Calculated properties

Pd₃Zn (P6₃/mmc) was studied in PBEsol (remark: doubtful: it includes the strain energy of another functional's geometry), where its energy of formation equals -0.3 eV per atom.